[r²SCAN] PdNi4In (F-43m), Pb substituting for In, 1 in 4: lattice parameter along the a axis = 6.736 angstrom, average bond length at the dopant site (16 nearest neighbors) = 2.843 angstrom, volume change per atom = 0.978 %
[r²SCAN] Ag8Cu4Al15In (R3m): lattice parameter along the a axis = 5.825 angstrom, c = 45.28 angstrom